First-principles data

Cl-covered Ag(100) at a coverage of 6.0 Cl atoms/nm², starting from the clean surface, 1.33 nm^2 surface supercell by r2SCAN+rVV10 -> mean net atomic charge (Bader) of added Cl with 4 Ag neighbours -0.52 e, ⟨d(Cl–Ag)⟩ for added Cl bonded to 4 Ag 2.687 Å
orthorhombic titanium monosilicide (Pnma, orthorhombic), H_{i} diffusion, ∥ [001], direction of lowest diffusivity, no quantum tunneling by PBEsol + harmonic transition-state theory on rescaled r2SCAN geometries and vibrations (remark: not checked against measurements) -> log₁₀[D(100 °C)/(m² s⁻¹)] -18.1, log₁₀[D(400 °C)/(m² s⁻¹)] -12.7, log₁₀[D(800 °C)/(m² s⁻¹)] -10.2, effective activation energy of diffusivity, −k_B d(ln D)/d(1/T), at 400 °C 0.90 eV, log10 D_0 (D_0 in m²/s, T = 400 °C) -5.9
orthorhombic Pt5Al3 (Pbam, orthorhombic), geometry optimized at the r²SCAN level, axis convention c < a < b by r2SCAN + spin-orbit coupling + Boltzmann transport with a constant mean free path (remark: not checked against measurements) -> Δρ_⊥/ρ_0 (orbital, averaged over three axes, Bλ = 100 T·nm) 1.7 %, Δρ_⊥/ρ_0 (orbital, averaged over three axes, Bλ = 1000 T·nm) 44 %, longitudinal orbital magnetoresistance Δρ/ρ at Bℓ = 100 T nm, averaged over three axes 0.37 %, longitudinal orbital magnetoresistance Δρ/ρ at Bℓ = 1000 T nm, averaged over three axes 7.8 %
hydroxylated monoclinic ZrO2(-111) facet bearing 4.5 bridging OH groups per square nanometer, reaction O-H* + MoCl5 → O-MoCl4* + HCl at a full inhibitor layer of aniline (bound by aniline + OH* → C6H6N* + H2O; 2.3 per nm²), A = 1.33 nm², P = 10 Pa by transition-state theory on HSE06-D3(BJ)//r2SCAN+rVV10 (remark: not checked against measurements; from a constrained structure, not a true saddle; with estimated vibrations) -> Arrhenius activation energy of the reaction from the adsorbed state at 400 °C 1.33 eV, base-10 logarithm of the unimolecular rate constant from the adsorbed state in s⁻¹ at 400 °C 3.1, log10(k_−1/s⁻¹) for the reverse step at 400 °C 10.1, log10 of the reaction probability at 400 °C 0.0
Ti(NMe2)4 adsorbed on bare cubic TaN(100), distorted, 0.65 intact molecules per nm² by r2SCAN+rVV10 (remark: partly dissociated, with a bond stretched by over 18%; the thin slab distorts; the surface is metastable, as it has a lower form) -> deformation energy of the surface 0.82 eV, adsorbate deformation energy 3.53 eV, adsorbate-surface interaction energy relative to the deformed fragments -8.43 eV, nonlocal vdW term of the adsorption energy -1.26 eV
Y-doped, O-deficient anatase TiO2 (2 Y_Ti + 1 V_O in 12 f.u.), lowest in energy of the arrangements tried, cell shape and volume relaxed, space group P1, parent anatase cell axes with a ≤ b by PBEsol (remark: the same calculation in r2SCAN+rVV10 missed its lab check; the cell is polar, so this may be a frozen ferroelectric's response) -> soft-mode frequency along the a axis 115 cm-1, soft-mode frequency ω_s in the b direction 89 cm-1, soft TO mode frequency for E ∥ c 357 cm-1, fractional soft-mode contribution to ε_ion along a 0.12, Δε_soft/ε_ion along b 0.10, soft-mode fraction of the ionic dielectric tensor component ε_ion,cc 0.17
slab model of the monoclinic HfO2 (010) surface (P21/c, free-standing, 6 cation layers), 26 Å² surface cell, each side modified by 1 × (−3 O, +2 N) by r2SCAN+rVV10 (remark: not checked against measurements) -> average Bader charge per cation in cation layer 1 from each surface, both sides averaged 2.47 e, average Bader charge per cation in cation layer 2 from each surface, both sides averaged 2.53 e, average Bader charge per cation in cation layer 3 from each surface, both sides averaged 2.65 e
gas-phase dissociation Hf(OMe)4(PH3)⁺ (rearranged) → Hf(OMe)3(PH3) + OCH3⁺ (rearranged) by ωB97M-V//ωB97X-D3(BJ) (remark: not checked against measurements) -> dissociation energy (T = 0 K) 4.59 eV